Computed values

## Ba2Sr6Au(1 1 1) slab (Fm-3m, No. 225), 14.1 Å slab
r²SCAN results
remark: doubtful
DOS within ~0.2 eV of E_F: 1.249 states/eV per atom

## WNiSi(0 0 1) slab (Pnma, No. 62), 3.5 Å slab
GGA-PBEsol results
DOS within ~0.2 eV of E_F: 0.704 states/eV per atom

## Mn3Ga4(0001) slab (R-3m, No. 166), 6.5 Å slab
HSE results
DOS within ~0.2 eV of E_F: 0.238 states/eV per atom
near-E_F spin polarization: 11.03 %
highest spin magnetic moment among all atomic sites: 3.933 Bohr magnetons

## Mn2Ge(0 0 1) slab (I4/mmm, No. 139), 12.3 Å slab
GGA-PBEsol results
remark: doubtful
DOS within ~0.2 eV of E_F: 0.904 states/eV per atom
near-E_F spin polarization: 25.70 %